DFT results

[PBE] Li3O4Ta (Pmn21): ΔE_f = -2.51 eV per atom
[MACE-MPA-0 (machine-learned potential)] La2FeTiO6 (Fm-3m) (remark: without LO-TO splitting): top zone-centre optical mode = 664 cm⁻¹
[PBE] CuFe2S4Sc (P4/mmm), same cell size and shape as ScCuMn2S4: average nearest-neighbour interatomic distance = 2.374 Å, mean distance d_avg of the 5 nearest atoms from the Fe site = 2.258 Å
[LDA] Al2GaN3 (Immm), [100] axis strained uniaxially by -0.8%: harmonic average of the effective mass of holes over crystal directions = 0.678 m_0, ΔE vs. the undeformed cell = 0.881 meV atom⁻¹, uniaxial stress σ (positive in tension) = -4.214 GPa
[PBEsol] K3ZnH5 (I4/mcm), +0.75% biaxial strain in the (001) plane: strain perpendicular to the (001) plane = -0.472 %
[revPBE] AlGa5N6 (Cm): cell volume per atom = 11.9 A^3/atom
[PBEsol] Ge5N8Si (I-4), (001) in-plane biaxial strain of +0.5%: strain perpendicular to the (001) plane = -0.594 %
[PBE+D3(BJ)] HfPt3SSe7 (Pm): crystallographic density D_x = 8.810 g/cm³, average nearest-neighbour interatomic distance = 2.507 Å, length of lattice vector a = 6.273 Å, unit-cell edge length b = 3.707 Å, lattice constant c = 10.93 Å, lattice parameter β (conventional cell) = 91.29 °
[PBE] BaCrSb2 (I4/mmm), [001] axis strained uniaxially by -2.25%: magnetic moment = 0.00 Bohr magnetons per atom
[PBE] Cs2MnFeS4 (Imm2), -3% biaxial strain in the (001) plane (remark: not the ground state): d_max from Fe to its first coordination shell = 2.215 Å, strain perpendicular to the (001) plane = 0.752 %
[PBEsol] Co4Pd3Ni (Amm2), -3% biaxial strain in the (001) plane (remark: doubtful): ΔE vs. the undeformed cell = 25.48 meV atom⁻¹
[PBEsol] C2N2S2Sr (C2/c), [010] axis strained uniaxially by -2.4%: calculated direct gap E_g,dir = 3.694 eV